Computed values

diamond-cubic Ge, hydrogen-silicon pair (H_i–Si_Ge), C_3v configuration in the +1 charge state, lattice constants fixed at measured values; r2SCAN; bond length H-Si (at the defect, 64-site cell, one k-point): 1.568 Å; net spin moment: 0 μB